DFT results

Ca3Al2Si2 (space group Immm) was studied in r2SCAN, where its high-energy cut-off of the phonon spectrum equals 53 meV.

Within PBEsol+U, Fe5CuO8 (space group F-43m, #216) is found to have a maximum thickness-shear electromechanical coupling coefficient k² of 0.2 %, a thin-film piezo coefficient e31f (max.) of 0.16 C m⁻² and an energy-harvesting figure of merit FOM_max of 0.16 GPa.